Calculated properties

Formula, Space group, System, Method, Result
SrCu2F6, C2/m, -, r2SCAN, density of states N(E) averaged over approximately EF ± 0.2 eV 0.294 states/eV per atom
HfMoS2Te2, P-6m2, -, HSE06, density of states N(E) averaged over approximately EF ± 0.2 eV 0.432 states/eV per atom
LiPd2Sb, Fm-3m, -, PBEsol+SOC, density of states N(E) averaged over approximately EF ± 0.2 eV 0.419 states/eV per atom; Fermi-surface average of vF 7.758 10⁵ m/s
Cd3HgS3Se, P4/mmm, -, vdW-DF2, density of states N(E) averaged over approximately EF ± 0.2 eV 0.188 states/eV per atom
Lu3PBi2, P-3m1, -2.25% biaxial strain in the (0001) plane, LDA, density of states N(E) averaged over approximately EF ± 0.2 eV 0.253 states/eV per atom
ordered Ca0.5Sr0.5ZnSn, P-3m1, -, LAK, density of states N(E) averaged over approximately EF ± 0.2 eV 0.176 states/eV per atom
ZnTiN2 (zinc titanium nitride), I41/amd, -, r2SCAN, density of states N(E) averaged over approximately EF ± 0.2 eV 0.036 states/eV per atom
Au2CuAl4, C2/m, at 1 GPa, PBEsol, density of states N(E) averaged over approximately EF ± 0.2 eV 0.285 states/eV per atom
Hf4Mo, R-3m, on the lattice of Ta4Mo, r2SCAN, density of states N(E) averaged over approximately EF ± 0.2 eV 0.783 states/eV per atom; VRH shear modulus G 71.24 GPa; Hill-averaged Young's modulus 192.2 GPa; elastic constant C11 302.7 GPa; elastic constant C12 163.6 GPa; elastic constant C13 155.9 GPa
Pt5PbP, P4/mmm, -1.2% biaxial strain in the (110) plane, rev-vdW-DF2, density of states N(E) averaged over approximately EF ± 0.2 eV 0.355 states/eV per atom
CoNiCuAl2, P3m1, at 12 GPa, PBEsol, density of states N(E) averaged over approximately EF ± 0.2 eV 0.531 states/eV per atom
ZrNb2Ti3Ge2Si, Amm2, -, SCAN, density of states N(E) averaged over approximately EF ± 0.2 eV 0.334 states/eV per atom
PtCoNi, P3m1, -, HSE06, density of states N(E) averaged over approximately EF ± 0.2 eV 0.384 states/eV per atom; spin polarization near EF -30.25 %; maximum site-projected spin moment 2.187 Bohr magnetons
La3Zn4Si2, P-62m, -, HSEsol+SOC, density of states N(E) averaged over approximately EF ± 0.2 eV 0.424 states/eV per atom
Pd5Cu, Cmmm, -0.75% biaxial strain in the (001) plane, LDA, density of states N(E) averaged over approximately EF ± 0.2 eV 1.431 states/eV per atom
Ga4Bi3N, Pm-3m, -, r2SCAN, density of states N(E) averaged over approximately EF ± 0.2 eV 0.596 states/eV per atom